single Fe adatom on β-Si3N4(10-10) with 4.5 NH2 and 4.5 NH per nm², unreacted with the surface by HSE06+D3(BJ)//r2SCAN+rVV10 (remark: the same calculation in r2SCAN+rVV10 missed its lab check; may include a change of the surface itself; rests on an intact structure that is metastable against reacting with the surface) -> energy released on adsorbing a free atom from vacuum (positive if exothermic) 1.01 eV
a single Bi adatom on bare GaAs(110), unreacted with the surface by r2SCAN+rVV10 (remark: this method missed its lab check) -> energy released on adsorbing a free atom from vacuum (positive if exothermic) 1.77 eV
single Zn adatom on a free monolayer of MoS2, with one top S in 16 missing, unreacted with the surface by PBEsol (remark: the same calculation in r2SCAN+rVV10 missed its lab check) -> energy released on adsorbing a free atom from vacuum (positive if exothermic) 0.97 eV
Nb_1 on clean TiC(100), unreacted with the surface by RPBE (remark: the same calculation in r2SCAN+rVV10 missed its lab check) -> energy released on adsorbing a free atom from vacuum (positive if exothermic) 4.27 eV
one magnesium atom adsorbed on a 1T-phase HfS2 monolayer, unreacted with the surface by HSE06+D3(BJ)//r2SCAN+rVV10 (remark: the same calculation in r2SCAN+rVV10 missed its lab check; the program warned about an electronic state) -> energy released on adsorbing a free atom from vacuum (positive if exothermic) 1.28 eV
single zinc atom on the clean, distorted (100) face of cubic TaN, unreacted with the surface by RPBE (remark: the same calculation in r2SCAN+rVV10 missed its lab check; a soft, vacancy-free slab, unlike the real crystal) -> energy released on adsorbing a free atom from vacuum (positive if exothermic) 0.15 eV
a single Ti adatom on hydroxylated monoclinic HfO2(-111), with 2.3 terminal OH and 2.3 bridging OH per nm², including any reaction with the surface by HSE06+D3(BJ)//r2SCAN+rVV10 (remark: the same calculation in r2SCAN+rVV10 missed its lab check; may include a change of the surface itself; it reacts with the surface, and a lower structure may well be missing) -> energy released on adsorbing a free atom from vacuum (positive if exothermic) 2.35 eV
single adatom of Bi on a one-layer-thick MoTe2 sheet, unreacted with the surface by HSE06+D3(BJ)//r2SCAN+rVV10 (remark: the same calculation in r2SCAN+rVV10 missed its lab check) -> energy released on adsorbing a free atom from vacuum (positive if exothermic) 0.67 eV
a single Mg adatom on bare β-Mo2N(001), unreacted with the surface by RPBE (remark: the same calculation in r2SCAN+rVV10 missed its lab check) -> energy released on adsorbing a free atom from vacuum (positive if exothermic) 1.15 eV
a single Re adatom on bare NiAl(110), unreacted with the surface by r2SCAN+rVV10 (remark: this method missed its lab check) -> energy released on adsorbing a free atom from vacuum (positive if exothermic) 4.10 eV
isolated Fe atom adsorbed on the bare (10-10) facet of wurtzite ZnO, unreacted with the surface by r2SCAN+rVV10 (remark: this method missed its lab check) -> energy released on adsorbing a free atom from vacuum (positive if exothermic) 2.63 eV
a single Ru adatom on fluorinated α-Al2O3(0001), with 15.3 bridging F per nm², unreacted with the surface by PBEsol (remark: the same calculation in r2SCAN+rVV10 missed its lab check) -> energy released on adsorbing a free atom from vacuum (positive if exothermic) 0.02 eV
W_1 on clean RuAl(110), unreacted with the surface by r2SCAN+rVV10 (remark: this method missed its lab check; the program warned about an electronic state; the slab's magnetism may be an artefact) -> energy released on adsorbing a free atom from vacuum (positive if exothermic) 6.25 eV
single Nb adatom on the bare Ti termination of TiN(111), unreacted with the surface by r2SCAN+rVV10 (remark: this method missed its lab check; the program warned about an electronic state; the slab's magnetism may be an artefact) -> energy released on adsorbing a free atom from vacuum (positive if exothermic) 5.40 eV
isolated Au adatom on H-covered Si(111) (H bound 1:1 to the top-layer Si atoms), including any reaction with the surface by r2SCAN+rVV10 (remark: this method missed its lab check; it reacts with the surface, and a lower structure may well be missing) -> energy released on adsorbing a free atom from vacuum (positive if exothermic) 1.61 eV
atomic W on single-layer graphene (isolated adatom), unreacted with the surface by PBEsol (remark: the same calculation in r2SCAN+rVV10 missed its lab check) -> energy released on adsorbing a free atom from vacuum (positive if exothermic) 1.03 eV
a single Mg adatom on bare AlN(10-10), unreacted with the surface by r2SCAN+rVV10 (remark: this method missed its lab check) -> energy released on adsorbing a free atom from vacuum (positive if exothermic) 1.53 eV
a single Nb adatom on α-cristobalite SiO2(101) with 2.4 OSiMe3 and 2.4 OH per nm², unreacted with the surface by PBEsol (remark: the same calculation in r2SCAN+rVV10 missed its lab check; an atom lies within the surface; rests on an intact structure that is metastable against reacting with the surface; the program warned about an electronic state) -> energy released on adsorbing a free atom from vacuum (positive if exothermic) 0.94 eV
single Fe adatom on the bare W termination of WC(0001), unreacted with the surface by RPBE (remark: the same calculation in r2SCAN+rVV10 missed its lab check) -> energy released on adsorbing a free atom from vacuum (positive if exothermic) 3.71 eV